HSE06 on r2SCAN geometries gives a Ga atom (bonded to 4 O; 3.19 Å from the defect) at an O vacancy holding one H (charge -1; as H on metal; the missing O was bonded to 2 Ga and 1 Zn; nearest metals Zn at 1.6 Å, Ga at 1.7 Å, Ga at 1.9 Å, Ga at 3.2 Å and Ga at 3.2 Å) in amorphous In-Ga-Zn oxide (In:Ga:Zn = 1:4:1) (remark: such values missed their lab check; a learned potential made the glass; metals trap two of the electrons, and in HSE06 such forms are almost never as stable as charge +1) a quadrupole coupling C_Q of ⁷¹Ga of -13.2 MHz. LAK on r2SCAN geometries predicts that a Ga atom (bonded to 5 O; 3.67 Å from the defect) at an O vacancy holding two H (charge +2; as one H on metal and a hydroxyl; the missing O was bonded to 3 Ga; nearest metals Ga at 1.9 Å, Ga at 2.3 Å, Ga at 2.5 Å, Ga at 2.7 Å and Ga at 2.9 Å) in amorphous Ga2O3 (remark: such values missed their lab check; a learned potential made the glass) has a quadrupole coupling C_Q of ⁷¹Ga of 25.2 MHz. r2SCAN meta-GGA gives a Ga atom (bonded to 6 O; to 5 O without the defect; 3.27 Å from the defect) at an O vacancy holding one H (charge -1; as H on metal; the missing O was bonded to 3 Ga; nearest metals Ga at 1.9 Å, Ga at 2.1 Å, Ga at 2.2 Å, Ga at 3.2 Å and Ga at 3.3 Å) in amorphous In-Ga oxide (In:Ga = 1:5) (remark: such values missed their lab check; a learned potential made the glass; metals trap two of the electrons, and in HSE06 such forms are almost never as stable as charge +1) a quadrupole coupling C_Q of ⁷¹Ga of -14.5 MHz and a field-gradient asymmetry η of 0.73. r2SCAN with semicore states predicts that a Ga atom (bonded to 4 O at 1.83 to 1.89 Å) (the lower in coupling of 2 such) in amorphous Ga-Zn mixed oxide with a molar Ga-to-Zn ratio of 2:1 (defect-free, melt-quenched sample 6) (remark: such values missed their lab check; a learned potential made the glass) has a quadrupole coupling C_Q of ⁷¹Ga of 10.3 MHz. r2SCAN meta-GGA predicts that a Ga atom (bonded to 4 O; 3.52 Å from the defect) at an O vacancy holding one H (charge -1; as H on metal; the missing O was bonded to 2 Ga and 1 Zn; nearest metals Ga at 1.8 Å, Ga at 1.8 Å, Zn at 2.4 Å, Zn at 3.0 Å and Zn at 3.3 Å) in amorphous Ga-Zn mixed oxide with a molar Ga-to-Zn ratio of 1:1 (remark: such values missed their lab check; a learned potential made the glass; metals trap two of the electrons; the sign means little, as η is near 1) has a quadrupole coupling C_Q of ⁷¹Ga of 10.1 MHz and a field-gradient asymmetry η of 0.95. HSE06 on r2SCAN geometries gives a Ga atom (bonded to 5 O; 3.92 Å from the defect) (the higher in coupling of 2 such) at an O vacancy holding one H (charge +1; as H on metal; the missing O was bonded to 3 In and 1 Ga; nearest metals Ga at 1.9 Å, In at 2.1 Å, In at 2.3 Å, In at 2.7 Å and In at 3.6 Å) in amorphous In-Ga mixed oxide with a molar In-to-Ga ratio of 1:2 (remark: such values missed their lab check; a learned potential made the glass) a quadrupole coupling C_Q of ⁷¹Ga of -11.8 MHz. HSE06 on r2SCAN geometries gives a Ga atom (neighbours O at 1.80, 1.86 and 1.91 Å; H at 1.66 Å; nearest metal Ga at 2.95 Å; 1.6 Å from the defect) at an O vacancy holding one H (charge +1; as H on metal; the missing O was bonded to 3 Ga; nearest metals Ga at 1.6 Å, Ga at 1.9 Å, Ga at 3.0 Å, Ga at 3.2 Å and Ga at 3.6 Å) in amorphous Ga-Zn oxide (Ga:Zn = 5:1) (remark: such values missed their lab check; a learned potential made the glass; includes a lasting rearrangement of the glass) a quadrupole coupling C_Q of ⁷¹Ga of -28.1 MHz and a field-gradient asymmetry η of 0.47. r2SCAN meta-GGA gives a Ga atom (bonded to 4 O; 2.96 Å from the defect) at interstitial H (charge -1; as H on metal; nearest metals In at 1.8 Å, Ga at 2.9 Å, Ga at 3.0 Å, Ga at 3.2 Å and Ga at 3.3 Å) in amorphous In-Ga mixed oxide with a molar In-to-Ga ratio of 1:1 (remark: such values missed their lab check; a learned potential made the glass; usually not the lowest form at this charge) a quadrupole coupling C_Q of ⁷¹Ga of 17.2 MHz and a field-gradient asymmetry η of 0.61.